First-principles data

compound, method, remark, electron injection barrier [eV]
Be0.9Ga0.1O1.05/GaN gate stack, r2SCAN with hybrid band edges, a learned potential made the glass; this method failed a lab check: barrier for electrons, 2.48